Calculated properties

Formula  Space group  Case  Method  Remark  E$_{f}$ [eV atom⁻¹]  lab value
K$_{2}$HfCl$_{2}$I$_{4}$  C2/m  -  GGA-PBEsol  -  -1.59  -
TiP-type ZrAs  -  initial structure: P63/mmc  RPA@r²SCAN  doubtful: it includes the strain energy of another functional's geometry  -1.25  -
Hf$_{4}$ZrS$_{9}$Te  P3m1  -  HSE06+D3(BJ)  -  -1.78  -
Pd$_{2}$CuSn  P4/mmm  -  r²SCAN-L  -  -0.32  -
YPdZnGa2  I-4m2  -  BLYP  doubtful: it includes the strain energy of another functional's geometry  -0.55  -
ZrMoS$_{3}$Te  P3m1  -  r²SCAN+D3(BJ)  -  -1.03  -
Co4Si3Ge5  P-43m  -  r²SCAN  -  -0.14  -
Ir$_{7}$In  Fm$\bar{3}$m  -  rVV10  -  0.04  -
NiNbP$_{2}$  P6$_{3}$/mmc  -  SevenNet-l3i5 (machine-learned potential)  -  -0.72  -
InAlBSb$_{3}$  P3m1  -  MS2  doubtful: it includes the strain energy of another functional's geometry  0.23  -
Al$_2$GaInSb$_4$  Cm, No. 8  -  r²SCAN+D3(BJ)-ATM  -  -0.22  -
CaZn$_{3}$Al  I4mm  -  HSE  -  -0.20  -
Pb$_{4}$CdS$_{3}$Se$_{2}$  I4mm  -  r²SCAN+rVV10  -  -0.69  -
Ta$_{3}$Nb$_{2}$Bi  Cmmm  -  HSE  -  0.04  -
YNi$_{2}$Zn  R$\bar{3}$m  -  HSE  -  -0.38  -
WMn$_{2}$Si  Fm$\bar{3}$m  -  mBEEF  -  -0.16  -
CoSn$_{4}$  Ccce  -  HSE  -  0.10  -
Hg$_{4}$ZnSeTe$_{4}$  R3m  -  PET-OMAD-S (machine-learned potential)  -  -0.19  -
Ti2TaC2  C2/c  -  WC  doubtful: it includes the strain energy of another functional's geometry  -0.78  -
KLiZrF6  P312  -  RPA@r²SCAN  -  -3.55  -
TaW$_{2}$Ti  Imm2  -  HSE  -  -0.04  -
ordered Si$_{1.5}$Ge$_{1.5}$N$_{4}$  R$\bar{3}$m  -  SevenNet-l3i5 (machine-learned potential)  -  -0.50  -
AuPd$_{3}$  Pmm2  -  PET-MAD-S 1.6 (machine-learned potential)  -  0.01  -
WTiSiGe  Pmm2  -  PET-OMAD-S (machine-learned potential)  -  -0.27  -
CaScLi2Ga2  P-3m1  -  LDA  -  -0.37  -
Al$_{4}$BiAsSb$_{2}$  R3m  -  PET-OMAD-S (machine-learned potential)  -  -0.10  -
CsInCl3  Fm-3m  -  r²SCAN  -  -1.73  -
HfSn$_{3}$Zr$_{4}$O$_{2}$  Fmmm  -  GGA-PBEsol  -  -1.01  -
TaMoRuPt  Ama2  -  r²SCAN  -  -0.20  -
NbIr$_{2}$  Cmcm  -  rSCAN  doubtful: it includes the strain energy of another functional's geometry  -0.47  -
BeS  P$\bar{3}$m1  -  r²SCAN+D3(BJ)  -  -1.13  BeS (sphalerite, F-43m): formation enthalpy = -56.1 kcal/mol (powder)
BaCdGa3  I-4m2  -  PET-MAD-S 1.6 (machine-learned potential)  -  -0.47  -